Simulation summary

With LAK on r²SCAN geometries, we obtain for an O atom (bonded to 4 In; 3.32 Å from the defect) at an O vacancy (charge 0; the missing O was bonded to 1 In and 2 Ga; nearest metals Ga at 1.7 Å, Ga at 2.0 Å, In at 2.4 Å, In at 2.9 Å and Ga at 3.7 Å) in amorphous In-Ga mixed oxide with a molar In-to-Ga ratio of 2:1 (remark: such values missed their lab check; a learned potential made the glass; it may ionize in a larger cell; the sign means little, as η is near 1) a ¹⁷O C_Q of -2.12 MHz.